FeSc4Br5 [No. 134]
functional: r2SCAN+rVV10
enthalpy of formation: -1.41 eV per atom

Pt2SnSi [Pmmn]
functional: r2SCAN meta-GGA
orbital-resolved DOS at EF for Pt 5d (eV⁻¹ per Pt atom): 0.20
orbital-resolved DOS at EF for Sn 5s (eV⁻¹ per Sn atom): 0.077
orbital-resolved DOS at EF for Sn 5p (eV⁻¹ per Sn atom): 0.33
orbital-resolved DOS at EF for Si 3p (eV⁻¹ per Si atom): 0.28

K3PaGe2O8 [No. 164]
functional: r2SCAN meta-GGA
m* of holes parallel to the (001) plane: 14 m_0
mh* along c: 17 m_0

CsZnBr3 [No. 12]
functional: r2SCAN+rVV10
distance between the nearest zinc and bromine atoms: 2.36 Å
distance between the nearest cesium and bromine atoms: 3.63 Å

ZrRhIrSn [No. 119]
functional: r2SCAN meta-GGA
remark: metallic, and in good metals electrons carry most of the heat
B/G: 2.62
longitudinal sound velocity: 4.98 km s⁻¹
vt: 2.51 km s⁻¹
average speed of sound: 2.81 km s⁻¹
characteristic Debye temperature Θ: 325 K
lower limit of lattice thermal conductivity: 0.84 W/(m K)

La3ZnGe [No. 2]
functional: r2SCAN meta-GGA
Zn–Zn nearest-neighbor distance: 2.63 Å
distance between the nearest lanthanum and zinc atoms: 3.01 Å
distance between the nearest lanthanum and germanium atoms: 3.12 Å
La–La nearest-neighbor distance: 3.21 Å

C30H22Fe2N4O4 [No. 2]
functional: r2SCAN+rVV10
electron effective mass at 2° from [10−1]: 4.0 m_0
me* at 11° from b: 34 m_0

Co2Ni9Ga [No. 123]
functional: r2SCAN meta-GGA
Bader volume averaged over Co sites: 10.3 Å3
Bader volume averaged over Ni sites: 10.9 Å3
Bader volume averaged over Ga sites: 10.9 Å3